Formula & System & Method & Remark & Result \\
\hline
oxygen vacancy with incorporated nitrogen near the interface between amorphous La2O3 and the amorphous SiO2 beneath it & within non-crystalline La2O3, 1.8 Å from interface no. 1 & HSE06 hybrid DFT & one site in one model; the passivant doesn't stay bonded at the defect; the defect moves or rebonds away from this site; includes a wider rearrangement of the stack; an unsure charge correction; its depth differs with its charge; this method missed its lab check & defect level (+5/+4) above EV of a-La2O3 2.23 eV \\
V_O defect in the interface region of a-La2O3 on a-HfO2 & 5.2 Å from interface 2 in a-HfO2, coordinated by 3 Hf & HSE06 hybrid DFT & one site in one model; the glass itself may hold the carrier; this method missed its lab check & defect level (-1/-2) above EV of a-La2O3 4.31 eV; EC − Et (-1/-2, a-La2O3) 0.42 eV; defect level (-1/-2) above EV of a-HfO2 5.06 eV; EC − Et (-1/-2, a-HfO2) 0.50 eV \\